DFT results

Crystal  Case  Method  Remark  Nuclear quadrupole interaction constant C_Q(¹¹⁵In) [MHz]
amorphous InGaZnO4 of low density (5.53 g/cm³)  In atom (bonded to 4 O; to 5 O without the defect; 2.98 Å from the defect) at an O vacancy (charge +2; the missing O was bonded to 3 In; nearest metals In at 2.3 Å, In at 2.4 Å, In at 3.0 Å, Ga at 3.5 Å and In at 3.6 Å)  LAK on r²SCAN geometries  such values missed their lab check, which had only other elements; a learned potential made the glass; includes a lasting rearrangement of the glass  -402